Computed values

Ba2LaNbO6 (C2/m); DFT (r2SCAN); elongation of the equilibrium crystal shape: 1.02; Wulff shape flatness: 1.12; fraction of the Wulff shape covered by the predominant {hkl} family: 32 %; average surface energy of the equilibrium crystal shape: 0.898 J/m²; formation energy of a 5 nm nanoparticle: -3.177 eV/atom; equilibrium crystal shape (ECS) sphericity Ψ: 0.92
WYC₂ (Pnma); DFT (r2SCAN); elongation of the equilibrium crystal shape: 1.04; Wulff shape flatness: 1.07; fraction of the Wulff shape covered by the predominant {hkl} family: 23 %; average surface energy of the equilibrium crystal shape: 1.979 J/m²; formation energy of a 5 nm nanoparticle: -0.182 eV/atom; equilibrium crystal shape (ECS) sphericity Ψ: 0.96
ordered CdSe₀.₅S₀.₅ (P4̄m2); r2SCAN+rVV10; elongation of the equilibrium crystal shape: 1; Wulff shape flatness: 1.01; fraction of the Wulff shape covered by the predominant {hkl} family: 64 %; average surface energy of the equilibrium crystal shape: 0.524 J/m²; formation energy of a 5 nm nanoparticle: -0.635 eV/atom; equilibrium crystal shape (ECS) sphericity Ψ: 0.92
Ca2MoN3 (C2/c); DFT (r2SCAN); elongation of the equilibrium crystal shape: 1.02; Wulff shape flatness: 1.41; fraction of the Wulff shape covered by the predominant {hkl} family: 21 %; average surface energy of the equilibrium crystal shape: 0.874 J/m²; formation energy of a 5 nm nanoparticle: -0.959 eV/atom; equilibrium crystal shape (ECS) sphericity Ψ: 0.90
Ti3Co20B6 (Fm-3m); DFT (r2SCAN); elongation of the equilibrium crystal shape: 1; Wulff shape flatness: 1; average surface energy of the equilibrium crystal shape: 2.76 J/m²; formation energy of a 5 nm nanoparticle: -0.062 eV/atom; equilibrium crystal shape (ECS) sphericity Ψ: 0.98
Mg₂Ca₃Ba₂ (I4/mmm); r2SCAN+rVV10; elongation of the equilibrium crystal shape: 1; Wulff shape flatness: 1.369; fraction of the Wulff shape covered by the predominant {hkl} family: 30 %; average surface energy of the equilibrium crystal shape: 0.48 J/m²; formation energy of a 5 nm nanoparticle: 0.133 eV/atom; equilibrium crystal shape (ECS) sphericity Ψ: 0.91
Rh₂Sc₇Te₂ (Imm2); r2SCAN+rVV10; elongation of the equilibrium crystal shape: 1.34; Wulff shape flatness: 1.01; fraction of the Wulff shape covered by the predominant {hkl} family: 40 %; average surface energy of the equilibrium crystal shape: 1.15 J/m²; formation energy of a 5 nm nanoparticle: -0.702 eV/atom; equilibrium crystal shape (ECS) sphericity Ψ: 0.93
CrF3 (R-3c); r2SCAN+U; elongation of the equilibrium crystal shape: 1; Wulff shape flatness: 1.107; fraction of the Wulff shape covered by the predominant {hkl} family: 42 %; average surface energy of the equilibrium crystal shape: 1.02 J/m²; formation energy of a 5 nm nanoparticle: -2.948 eV/atom; equilibrium crystal shape (ECS) sphericity Ψ: 0.92
TiAgF₆ (P1̄); DFT (r2SCAN); elongation of the equilibrium crystal shape: 1.11; Wulff shape flatness: 1.3; fraction of the Wulff shape covered by the predominant {hkl} family: 39 %; average surface energy of the equilibrium crystal shape: 0.21 J/m²; formation energy of a 5 nm nanoparticle: -2.742 eV/atom; equilibrium crystal shape (ECS) sphericity Ψ: 0.817
Zr₄LaN₅ (I4/m); DFT (r2SCAN); elongation of the equilibrium crystal shape: 1; Wulff shape flatness: 1.14; fraction of the Wulff shape covered by the predominant {hkl} family: 50 %; average surface energy of the equilibrium crystal shape: 1.09 J/m²; formation energy of a 5 nm nanoparticle: -1.608 eV/atom; equilibrium crystal shape (ECS) sphericity Ψ: 0.83
monoclinic La₂SiO₅; r2SCAN+rVV10; elongation of the equilibrium crystal shape: 1.082; Wulff shape flatness: 1.1; fraction of the Wulff shape covered by the predominant {hkl} family: 23 %; average surface energy of the equilibrium crystal shape: 1.08 J/m²; formation energy of a 5 nm nanoparticle: -3.525 eV/atom; equilibrium crystal shape (ECS) sphericity Ψ: 0.92
Sc3Ge2 (P4/mbm); DFT (r2SCAN); elongation of the equilibrium crystal shape: 1.05; Wulff shape flatness: 1; fraction of the Wulff shape covered by the predominant {hkl} family: 38 %; average surface energy of the equilibrium crystal shape: 1.337 J/m²; formation energy of a 5 nm nanoparticle: -0.631 eV/atom; equilibrium crystal shape (ECS) sphericity Ψ: 0.96
ZrLa₂O₅ (Pnma); DFT (r2SCAN); elongation of the equilibrium crystal shape: 1.04; Wulff shape flatness: 1.11; fraction of the Wulff shape covered by the predominant {hkl} family: 46 %; average surface energy of the equilibrium crystal shape: 0.95 J/m²; formation energy of a 5 nm nanoparticle: -3.618 eV/atom; equilibrium crystal shape (ECS) sphericity Ψ: 0.886
Zr10Sn7 (P-31m); r2SCAN+rVV10; elongation of the equilibrium crystal shape: 1; Wulff shape flatness: 1.03; fraction of the Wulff shape covered by the predominant {hkl} family: 23 %; average surface energy of the equilibrium crystal shape: 1.73 J/m²; formation energy of a 5 nm nanoparticle: -0.376 eV/atom; equilibrium crystal shape (ECS) sphericity Ψ: 0.97
HgLa₃O (Imma); r2SCAN+rVV10; elongation of the equilibrium crystal shape: 1.04; Wulff shape flatness: 1.01; fraction of the Wulff shape covered by the predominant {hkl} family: 17 %; average surface energy of the equilibrium crystal shape: 1.101 J/m²; formation energy of a 5 nm nanoparticle: -1.306 eV/atom; equilibrium crystal shape (ECS) sphericity Ψ: 0.96
Ti₂HfN₂ (Immm); DFT (r2SCAN); elongation of the equilibrium crystal shape: 1.05; Wulff shape flatness: 1.01; fraction of the Wulff shape covered by the predominant {hkl} family: 65 %; average surface energy of the equilibrium crystal shape: 1.90 J/m²; formation energy of a 5 nm nanoparticle: -1.465 eV/atom